HISS predicts that V_O near the a-Al2O3/a-InGaZnO4 interface (6.6 Å into the amorphous InGaZnO4 from interface 2) (remark: one site in one model; a metastable level in HSE06; the glass itself may hold the carrier; includes a wider rearrangement of the stack; a lower structure may be missing; the same calculation in HSE06 missed its lab check) has a (+2/+1) charge transition level above the VBM of amorphous InGaZnO4 of 3.18 eV. DFT-r2SCAN gives an O vacancy decorated with NH near the interface of amorphous SiO2 on amorphous InGaZnO4 (0.8 Å into the amorphous InGaZnO4 from interface 1) (remark: one site in one model; includes a wider rearrangement of the stack; the same calculation in HSE06 missed its lab check) a (+2/0) charge transition level above the VBM of amorphous InGaZnO4 of 0.38 eV.